Calculated properties

Task: estimate the DD-r2SCAN result for the carbon interstitial in monoclinic HfO$_2$ in P2$_1$/c (M$_{tot}$ = 1 μ_B at q = +3, M$_{tot}$ = 0 μ_B at q = +2, metastable state at q = +3) (remark: one charge is never the lowest (negative U)).
Answer: configuration coordinate displacement ΔQ for the +3/+2 transition 3.03 amu^½ Å and maximum atomic displacement between charge states +3 and +2 0.19 Å